{"compound": "rhombohedral Ga₄NP₃", "space_group": "R3m", "method": "DFT (PBEsol)", "ΔH_f [eV/atom]": -0.27}
{"compound": "tetragonal MgScGa₆ intermetallic", "space_group": "P4/mmm", "method": "DFT (r2SCAN)", "ΔH_f [eV/atom]": -0.25}
{"compound": "trigonal tantalum zirconium carbide (Ta₂Zr₄C₃)", "space_group": "P3m1", "method": "vdW-DF3-opt1", "remark": "doubtful: it includes the strain energy of another functional's geometry", "ΔH_f [eV/atom]": -0.61}
{"compound": "cubic yttrium scandium sulfide (Y₃ScS₄)", "space_group": "Pm-3m", "method": "mBEEF", "ΔH_f [eV/atom]": -2.09}
{"compound": "CaPdGeSi2", "space_group": "I4mm", "method": "DFT (PBEsol)", "ΔH_f [eV/atom]": -0.57}
{"compound": "tetragonal WFe₂Ni intermetallic", "space_group": "P4/mmm", "method": "PET-OMat-S (machine-learned potential)", "ΔH_f [eV/atom]": 0.00}
{"compound": "trigonal Ge₂SnS₂Se", "space_group": "P3m1", "method": "DFT (LDA)", "ΔH_f [eV/atom]": -0.37}
{"compound": "cubic NbTiMo₂ intermetallic", "space_group": "F-43m", "method": "PET-OMAD-S (machine-learned potential)", "ΔH_f [eV/atom]": -0.09}
{"compound": "hexagonal LaIrAl intermetallic", "space_group": "P-62m", "method": "DFT (PBEsol)", "ΔH_f [eV/atom]": -0.76}
{"compound": "monoclinic magnesium cadmium oxide (Mg₃Cd₂O₅)", "space_group": "C2/m", "method": "DFT (r2SCAN)", "ΔH_f [eV/atom]": -2.21}
{"compound": "rhombohedral ZnSiO₃", "space_group": "R-3c", "method": "DFT (r2SCAN)", "ΔH_f [eV/atom]": -2.15, "experiment": "ZnSiO3 (phase not stated): formation enthalpy = -1263 kJ/mol (298 K)"}
{"compound": "tetragonal Cd₂SnSiAs₄", "space_group": "I-42m", "method": "PBEsol+D3(BJ)", "remark": "doubtful: it includes the strain energy of another functional's geometry", "ΔH_f [eV/atom]": 0.01}
{"compound": "In4As3Sb", "space_group": "R3m", "method": "hybrid DFT (HSE06)", "ΔH_f [eV/atom]": -0.31}
{"compound": "monoclinic Rb₂Zn₂OS₂", "space_group": "C2/m", "method": "DFT (LDA)", "remark": "doubtful: it includes the strain energy of another functional's geometry", "ΔH_f [eV/atom]": -1.29}
{"compound": "Ti3GaB4", "space_group": "Pmmm", "method": "r²SCAN-L", "remark": "doubtful: it includes the strain energy of another functional's geometry", "ΔH_f [eV/atom]": -0.84}
{"compound": "orthorhombic Ba₂Mg₂AlGa₅ intermetallic", "space_group": "C222", "method": "DFT (PBEsol)", "remark": "doubtful: it relaxed to a cell whose proportions differ from the given one's by over 8%", "ΔH_f [eV/atom]": -0.40}
{"compound": "trigonal Ti₆CN₅", "space_group": "P-3m1", "method": "DFT (LDA)", "ΔH_f [eV/atom]": -1.97}
{"compound": "Sc2NbB6", "space_group": "P6/mmm", "method": "r²SCAN+rVV10", "ΔH_f [eV/atom]": -0.96}
{"compound": "cubic magnesium zinc telluride (MgZn₃Te₄)", "space_group": "P-43m", "method": "PET-OMat-S (machine-learned potential)", "ΔH_f [eV/atom]": -0.57}
{"compound": "V4AlZn5", "space_group": "P1", "method": "DFT (r2SCAN)", "ΔH_f [eV/atom]": -0.03}
{"compound": "tetragonal ZrHfGa₆ intermetallic", "space_group": "P4/mmm", "method": "MS2", "ΔH_f [eV/atom]": -0.49}
{"compound": "Cd2HgZnS4", "space_group": "P-4m2", "method": "GAM", "ΔH_f [eV/atom]": -0.42}
{"compound": "rhombohedral Ag₆N₂O₆SeS", "space_group": "R3", "method": "DFT (PBEsol)", "ΔH_f [eV/atom]": -0.20}
{"compound": "In4PN2Sb", "space_group": "P-4m2", "method": "MACE-MPA-0 (machine-learned potential)", "ΔH_f [eV/atom]": 0.11}